First-principles data

Crystal; System; Functional; Remark; Energy relative to the monoclinic phase [meV per formula unit]
antipolar orthorhombic Pbca HfO2 with cation fractions of 9.38% aluminum and 9.38% phosphorus; unstressed, disorder represented by a single Hf26Al3P3O64 quasirandom cell; r2SCAN meta-GGA; not checked against measurements; 185.4
antipolar orthorhombic Pbca Hf0.5Zr0.5O2 with cation fractions of 9.38% gallium and 9.38% phosphorus; unstressed, disorder represented by a single Hf13Zr13Ga3P3O64 quasirandom cell; HSE06 on r²SCAN+rVV10 geometries; not checked against measurements; 190.6